Simulation summary

r2SCAN predicts that Ge6SSeTe4 [P-3m1] has an atomic volume of 24.6 Å3/atom.
HSEsol gives NbPtAg3Pd [C2/m] (remark: doubtful: it includes the strain energy of another functional's geometry) an energy difference ΔE with respect to the Pm ordered configuration of 12.37 meV/atom.
As measured, Au3Cu (phase not stated) has a formation enthalpy of -16.1 kJ/mol (298 K). HSE06 gives Au3Cu [Pmmn] a formation energy per atom of -0.03 eV per atom.
PBEsol+SOC predicts that OsF6 [R-3] has a total magnetic moment per atom of 0.26 μB per atom.